Simulation summary

an O vacancy with 2 N in place of 2 O beside it near the interface of amorphous Al2O3 on amorphous InGaZnO4, 2.0 Å into the amorphous Al2O3 from interface 1 / HISS (remark: one site in one model; the glass itself may hold the carrier; includes a wider rearrangement of the stack; the same calculation in HSE06 missed its lab check) / (+4/+3) charge transition level above the a-InGaZnO₄ VBM 0.81 eV
amorphous SiO₂ with 4.1 OH/nm², reaction [C2H3O2]* + Ru(C6H6)(chd) → [C2H3O2]Ru(C6H6)* + chd (Ru(C6H6)(chd) = (benzene)(1,3-cyclohexadiene)ruthenium) at a full inhibitor layer of acetic acid (bound by AcOH + OH* → C2H3O2* + H2O; 3.4 per nm²), 1.45 nm² supercell / r²SCAN+rVV10 (remark: not checked against measurements; one patch of a glass that a learned potential made; the slab has a lower form) / ΔE_rxn (separated reactants → separated products) 2.66 eV
gas-phase dissociative electron attachment e⁻ + C3F8 → n-C3F7⁻ + F, parent molecule: octafluoropropane / B2GP-PLYP-D3(BJ)//ωB97X-D3(BJ) (remark: not checked against measurements) / thermodynamic threshold energy at 0 K 3.28 eV
SiHN(C(CH₃)(NCH₃))(CH₃)* → SiN(C(CH₃)(NCH₃))(CH₃)* + H* on the Ni-terminated δ-Ni₂Si(100) surface (b < a < c) / harmonic transition-state theory on r²SCAN+rVV10//rev-vdW-DF2 (remark: the same calculation in rev-vdW-DF2 missed its lab check on barriers; the surface itself rearranges) / log10 of the rate constant of the forward reaction in s⁻¹ at 200 °C 10.3 / log10 of the rate constant of the forward reaction in s⁻¹ at 300 °C 10.9 / log10 of the rate constant of the forward reaction in s⁻¹ at 400 °C 11.3 / log10(k_rev/s⁻¹) at 300 °C, per site at unit coverages 12.8
BCl₃ at the β-Si₃N₄(0001) surface with F and NH densities of 6.0 and 6.0 per nm², molecularly adsorbed at 0.67 per nm² / HSE06-D3//r²SCAN+rVV10 (remark: not checked against measurements) / Ead (negative values indicate attraction to the surface) -0.42 eV
gas-phase dissociation Ga(EtCp) → Ga + EtCp / CCSD(T)//ωB97X-D3(BJ) (remark: not checked against measurements) / 0 K bond dissociation energy 3.61 eV
reaction Ti(CH3)(NH3)Cp2* → Ti(CH3)(NH2)Cp2* + H* on N/Ti-terminated TiN(100) / harmonic transition-state theory on r²SCAN+rVV10//rev-vdW-DF2 (remark: the same calculation in rev-vdW-DF2 missed its lab check on barriers) / log10 of the rate constant of the forward reaction in s⁻¹ at 200 °C 7.2 / log10 of the rate constant of the forward reaction in s⁻¹ at 300 °C 8.1 / log10 of the rate constant of the forward reaction in s⁻¹ at 400 °C 8.8 / log10(k_rev/s⁻¹) at 300 °C, per site at unit coverages 4.6
an isolated pair of neutral He and Ti atoms, lowest electronic state found, spin-unrestricted / scalar-relativistic r²SCAN / net number of unpaired spins at a separation of 0.05 Å 6 / net number of unpaired spins at a separation of 0.07 Å 6 / net number of unpaired spins at a separation of 0.1 Å 6 / net number of unpaired spins at a separation of 0.125 Å 4 / net number of unpaired spins at a separation of 0.15 Å 4 / net number of unpaired spins at a separation of 0.2 Å 4
zinc blende indium(III) arsenide (F4̄3m), substitutional germanium on the indium site (Ge_In), q = +1, without phonon-carrier scattering / HSE06 (partly with r²SCAN force constants) + T-matrix and Boltzmann transport (remark: the same calculation in r2SCAN missed its lab check on dopants that give free carriers; the defect's scattering is probably a little low) / lattice thermal conductivity at 300 K for a defect concentration of 1 × 10¹⁷ cm⁻³ 27.2 W m⁻¹ K⁻¹ / κ_lat(300 K) at a defect concentration of 1×10¹⁸ cm⁻³ 27.2 W m⁻¹ K⁻¹ / phononic thermal conductivity at 300 K with 1 × 10¹⁹ defects per cubic centimetre 26.3 W m⁻¹ K⁻¹ / lattice heat conductivity for 1 × 10²⁰ defects per cubic centimetre at 300 K 21.6 W m⁻¹ K⁻¹ / phonon heat conductivity for 1 × 10²¹ defects per cubic centimeter at 300 K 12.0 W m⁻¹ K⁻¹
Nb₄N₃ (niobium nitride) (I4/mmm), Wᵢ diffusion / optB86b-vdW on r²SCAN geometries (remark: not checked against measurements; a lower path may be missing) / Em in the (001) plane 2.75 eV / Em (3D) 2.92 eV / solution energy at the highest saddle point, relative to bulk W 10.45 eV
ordered Hf₀.₅Zr₀.₅O₂ (P2₁), substitutional chromium on the hafnium site (Cr_Hf), chemically ordered alloy, elemental reservoirs (Δμi = 0 for all species) / r²SCAN with HSE06 band edges (remark: not checked against measurements) / midgap formation energy 5.25 eV / lowest-formation-energy charge state at midgap -1 e
adsorbate-free α-Al₂O₃(0001), band of the C-H stretch of CH3 bonded to N (the highest in wavenumber of 3 such; one mode per cell) at the reacting site after the step SiMe3(NMe2) → SiMe3* + NMe2*, cell area 1.4 nm² / rev-vdW-DF2 (remark: not checked against measurements; the product may have lower forms) / surface-normal component of the infrared intensity per cell 5.9 km/mol
monoclinic HfO2 (P21/c), Pd on Hf's site, net spin 1 μB at charge +1 and 0 μB at charge 0 / HSE06 hybrid DFT (remark: such values missed their lab check) / ħΩ (charge +1, +1/0 configuration coordinate) 24 meV / structural relaxation energy of the q = 0 state from the atomic positions of the q = +1 state 1.03 eV / Huang–Rhys factor for lattice relaxation after the charge-state change +1 → 0, evaluated in charge state 0 31 / ħΩ (charge 0, +1/0 configuration coordinate) 27 meV / luminescence band width at 0 K for capture of an electron by the defect with charge +1 0.48 eV
p-OSG (SiCOH) with 2 CH3 per 3 Si (cell composition Si₂₇C₁₈O₄₅H₅₄), reaction Si-CH3 + NH3 → Si-NH2 + CH4 of one molecule with one Si-CH3 bond, one bond chosen as representative, 1.84 Å long, coordination 3 O + 1 C at the attacked Si and 3 H + 1 Si at the leaving C, angles to the bond at that C 111°, 111°, 112° / PBE0-D3(BJ) on r²SCAN+rVV10 geometries (remark: the glass is a bond-switching model) / calculated Eg (Γ point, unreacted cell without the molecule) 7.70 eV / calculated Γ–Γ gap of the periodic cell at the reactant-complex geometry 6.81 eV / calculated Γ-point band gap of the cell at the transition state 5.54 eV / calculated cell bandgap at the Γ point after the reaction 6.98 eV
the gas-phase reaction Si2Cl6 → SiCl2SiCl3 + Cl / ωB97M-V//PBE0-D3(BJ) (remark: not checked against measurements) / ΔHr(T = 298 K) 452.7 kJ/mol
gas-phase dissociative ionization e⁻ + RhCp(CO)(N2) → Rh(CO)(N2) + Cp⁺ + 2 e⁻ / ωB97M-V//ωB97X-D3(BJ) (remark: not checked against measurements) / thermodynamic threshold energy at 0 K 11.38 eV
bare NiSi(010), in the setting Pnma, whose b is the shortest axis, surface Si atom (bonded to H, 4 Ni and Si; 0.1 Å above the adsorbate-free surface's top heavy atom) beside reacted HI (split into I (on Si) and H (on Si)), coverage 0.89 per nm² / PBEsol ΔSCF on r²SCAN+rVV10 geometries (remark: its lab check passed, but had no case like this; the thin slab distorts; the surface is metastable, as it has a lower form; other products may be lower) / silicon 2p3/2 electron binding energy below the Fermi level after calibration against a single experimental peak 99.33 eV / Si 2p3/2 chemical shift referenced to the substrate's own Si 2p3/2 line -0.44 eV
Zr dopant on the Hf site at the 180° (100) domain wall in orthorhombic Pca2_1 HfO₂, wall without tetragonal-mode reversal or polar-layer shift, moving with O kept inside its cation tetrahedron, one q = 0 defect per 51 Å² of wall, located at (0.5, 0, 0.5) in the non-polar parent cell / PBEsol on r²SCAN+rVV10 geometries (remark: not checked against measurements; depends on the cell's width) / total barrier to moving the same area of domain wall with no defect present 0.321 eV
splitting of Ir(C₂H₅)Cl₂* into co-products IrCl₂* and C₂H₅* on the (111) face of iridium / rev-vdW-DF2 (remark: this method missed its lab check; only an estimate, as no saddle converged) / activation energy (Ea) relative to the adsorbed reactant state 0.43 eV
reaction [TiCl₅(H₂O)]⁻ + Cl⁻ ⇌ [TiCl₆]²⁻ + H₂O in aqueous solution / ωB97M-V/C-PCM//B3LYP-D4 with no outer waters (remark: the same calculation in ωB97M-V/SMD missed its lab check) / log10 of the stability constant at 25 °C 1.2
wz-AlN, (0001) thin film under -2% epitaxial strain, equal biaxial, single domain / DFT-LDA (remark: not checked against measurements) / piezoelectric constant e33 1.30 C/m2 / piezoelectric constant e31 -0.77 C/m2 / piezoelectric constant e15 -0.51 C/m2 / effective piezoelectric stress coefficient e31,f of a clamped film -1.12 C/m2
additional Li atom in organosilicate glass (SiCOH) containing one CH3 group for every three Si, q = +1, mean over supercells / DD-PBE0 on r²SCAN geometries (remark: not checked against measurements; the glass is a bond-switching model) / activation barrier for moving 10 Å from the ground-state site 0.81 eV
bilayer-stepped 4H-SiC(0001), otherwise H-saturated, reaction BH2* → BH* + H* (decomposition of an adsorbed fragment; the group's H moves to a surface C atom that is two bonds from its site) at two neighbouring atoms of a step's edge (C-BH2 and bare C), 2.62 nm² surface cell / transition-state theory on HSE06-D3(BJ)//r²SCAN+rVV10 (remark: r2SCAN+rVV10 missed its lab check on barriers) / decadic logarithm of the kinetic constant for passing over the barrier, k in s⁻¹, at 1100 °C 9.9 / decadic logarithm of the kinetic constant for passing over the barrier, k in s⁻¹, at 1350 °C 10.4 / decadic logarithm of the kinetic constant for passing over the barrier, k in s⁻¹, at 1600 °C 10.7
wurtzite GaN with Zn on 16.7% of the cation sites and Zr on 16.7% of the cation sites, (0001) film at 0% biaxial strain, one quasi-random Ga32Zn8Zr8N48 cell / r²SCAN+rVV10 / average Z*_Born(N) for directions perpendicular to c -2.79 e / mean Z*33 of N (3 ∥ c) -2.95 e